DFT results

amorphous SiO2 with 4.1 OH per nm², band of the O-H stretch of OH bonded to Si (2 modes per cell) at the reacting site before the step O-H* + O-Ru(C5H5)* → (O)2Ru* + CpH (earlier: RuCp2 binds at O-H and loses Cp as CpH), 1.5 nm² cell by DFT-PBEsol (remark: such values missed their lab check in r2SCAN+rVV10; one small patch, and a learned potential made the glass) → intensity-weighted band centre (harmonic) 3740 1/cm